crystal; symmetry; case; functional; remark; result
hexagonal C; P6_3/mmc, #194; graphitic phase, under uniaxial tensile stress along [2-1-10]; r2SCAN+rVV10; -; "d_min(C–C) at peak stress (neighbor pairs of the unstrained lattice) 1.35 Å; maximum C-C distance at maximum stress among pairs that are neighbors at zero strain 1.75 Å"
the Σ5 (310)[001] symmetric tilt grain boundary in rock-salt TaC; -; -; r²SCAN; -; "min. C-C interatomic distance, d_min 3.05 Å; min. C-Ta interatomic distance, d_min 2.06 Å; min. Ta-Ta interatomic distance, d_min 3.05 Å"
(42-61) twin boundary in WC-type WC; -; -; r²SCAN; a lower structure may exist; "min. C-C interatomic distance, d_min 2.63 Å; min. C-W interatomic distance, d_min 1.99 Å; min. W-W interatomic distance, d_min 2.62 Å"